## P-doped Σ19 (116)[1-10] symmetric tilt grain boundary of bcc Mo, substitutional solute on the Mo site, 1.63 atoms nm⁻²
r²SCAN results
minimum P-Mo distance: 2.47 Å
Bader-analysis charge state of the phosphorus solute (negative = electrons gained): -1.20 e
solute-induced expansion normal to the boundary (relative to the clean boundary): -0.15 Å